Computed values

At the DFT-HSE06 level, a vacancy on the Si sublattice in alpha-quartz SiO$_2$ (P3$_2$21) (total magnetization (μB): 1 for q = -1, 0 for q = -2, metastable minimum for q = -1) (remark: one charge is never the lowest (negative U); such values missed their lab check) shows a free-to-bound emission linewidth at 0 K (electron capture in charge state -1) of 0.68 eV and a free-to-bound emission linewidth at 0 K (hole capture in charge state -2) of 0.66 eV.
According to transition-state theory on ωB97M-V//r2SCAN+rVV10 with a CCSD(T) cluster correction, the reaction SiHCl(g) + H* → SiH2Cl* (insertion in a surface bond) at a surface Si atom on Si(001)-(2×1):H (2.36 nm² simulation cell) (remark: not checked against measurements) has a log10 k$_{ads}$→TS (k in s⁻¹) at 800 °C of 11.7 and a log10 k$_{ads}$→TS (k in s⁻¹) at 1000 °C of 11.8.
According to HSE06 ΔSCF on r2SCAN geometries, an O atom (neighbours Zn at 1.92 Å (which has 3 O), Zn at 1.95 Å (4 O), Zn at 2.05 Å (5 O), In at 2.16 Å (6 O); 2.74 Å from the defect) at interstitial H (charge -1; as H on metal; nearest metals Zn at 1.7 Å, In at 1.8 Å, Ga at 2.5 Å, Zn at 3.3 Å and Zn at 3.3 Å) in amorphous InGaZnO4 (cooled at 270 K/ps) (remark: not checked against measurements; a learned potential made the glass; usually not the lowest form at this charge; without the cell's charged background, about 0.2 eV higher per unit of positive charge) has an O 1s core-level shift (CLS) from the mean O binding energy in the pristine film of -0.25 eV.
At the LAK on r2SCAN geometries level, an In atom (neighbours O at 2.15, 2.21, 2.30 and 2.31 Å; nearest metal Zn at 3.13 Å; 2.02 Å from the defect) with the most spin in its sphere at an O vacancy (charge +1; the missing O was bonded to 2 In and 1 Zn; nearest metals In at 2.0 Å, Zn at 2.1 Å, In at 2.3 Å, In at 3.1 Å and Zn at 3.8 Å) in amorphous In-Zn-O with In:Zn = 1:1 (remark: not checked against measurements; a learned potential made the glass; it may ionize in a larger cell; the isotropic part lacks core polarization; this form is never the stable one in HSE06) shows a Fermi contact term for ¹¹⁵In of 5151 MHz, a smallest-magnitude eigenvalue of the In-115 hyperfine matrix of 5062 MHz, a principal ¹¹⁵In hyperfine coupling constant of intermediate magnitude of 5069 MHz and a largest-magnitude principal value of the ¹¹⁵In hyperfine tensor of 5323 MHz.
According to DFT-r2SCAN, Cl at the Σ11 (113)[11̄0] symmetric tilt grain boundary of fcc Rh (preferred interstitial site, areal solute density 1/0.84 nm⁻²) (remark: this method missed its lab check) has a ΔE$_{seg}$ (bulk Rh substitutional reference, negative = exothermic segregation) of 0.92 eV.
At the transition-state theory on optB88-vdW//r2SCAN+rVV10 level, tricarbonyl(trimethylenemethane)ruthenium adsorbed on a full inhibitor layer of (dimethylamino)trimethylsilane (bound by SiMe3(NMe2) + H* → SiC3H9* + C2H7N; 2.5 per nm²), less one molecule per cell, on amorphous HfO2 with 6.7 OH per nm² (1.19 nm² cell) (remark: not checked against measurements; one patch of a glass that a learned potential made; with estimated vibrations) shows an activation energy for molecular desorption from the Arrhenius equation at 250 °C of 0.85 eV, a log10 of the molecular desorption rate constant in s⁻¹ at 150 °C of 7.4, a log10 of the molecular desorption rate constant in s⁻¹ at 250 °C of 9.3 and a log10 of the molecular desorption rate constant in s⁻¹ at 350 °C of 10.6.